First-principles data

shorted FeCAP made of (001)-oriented Pca21 Hf0.5Zr0.5O2 and (111)-oriented, tantalum-terminated TaN electrodes, 8 cation planes thick, ordered alloy, rock-salt TaN strained to fit the film, abrupt single-domain model, polarization counted from cubic fluorite, with 1/2 O added and 1/2 H added for each outermost cation at its top interface, polarized toward the top interface by LDA on r²SCAN+rVV10 geometries (remark: not checked against measurements; an electrode reconstructed; an electrode reconstructed in the reference capacitor) => Φ_n(top interface) − Φ_n(stoichiometric top interface) -0.49 eV
a shorted capacitor of polar (Pca21) Hf0.5Zr0.5O2 (001) between N-ended TiN(111) electrodes, 8 cation planes thick, ordered alloy, rock-salt TiN strained to fit the film, abrupt single-domain model, polarization counted from cubic fluorite, with 1 O removed for each outermost cation at its top interface, polarized toward the top interface by LDA on r²SCAN+rVV10 geometries (remark: not checked against measurements; an electrode reconstructed; an electrode reconstructed in the reference capacitor) => Φ_n(top interface) − Φ_n(stoichiometric top interface) -3.35 eV
shorted FeCAP made of (001)-oriented Pca21 Hf0.5Zr0.5O2 and W(110) electrodes, 8 cation planes thick, ordered alloy, bcc W strained to fit the film, single domain, polarization counted from cubic fluorite, with Sn in place of all the outermost cations at its top interface, polarized toward the top interface by LDA on r²SCAN+rVV10 geometries (remark: not checked against measurements; an interface reacted) => Φ_n(top interface) − Φ_n(stoichiometric top interface) 0.46 eV
Rh(111)/Pca2_1-Hf0.5Zr0.5O2(111)/Rh(111) junction in short circuit, 6 cation planes thick, ordered alloy, fcc Rh strained to fit the film, abrupt single-domain model, polarization counted from cubic fluorite, with 1/2 O removed for each outermost cation at its top interface, polarized away from the top interface by LDA on r²SCAN+rVV10 geometries (remark: not checked against measurements) => Φ_n(top interface) − Φ_n(stoichiometric top interface) -0.26 eV
shorted FeCAP made of (111)-oriented Pca21 HfO2 and Ru(0001) electrodes, 6 cation planes thick, hcp Ru strained to fit the film, abrupt single-domain model, polarization counted from cubic fluorite, with 1/2 O removed for each outermost cation at its top interface, polarized toward the top interface by TASK on r²SCAN+rVV10 geometries (remark: not checked against measurements) => Φ_n(top interface) − Φ_n(stoichiometric top interface) -0.53 eV
shorted FeCAP made of (001)-oriented Pca21 ZrO2 and Mo(110) electrodes, 8 cation planes thick, bcc Mo strained to fit the film, abrupt single-domain model, polarization counted from cubic fluorite, with 1 O added for each outermost cation at its top interface, polarized toward the top interface by LDA on r²SCAN+rVV10 geometries (remark: not checked against measurements) => Φ_n(top interface) − Φ_n(stoichiometric top interface) 0.04 eV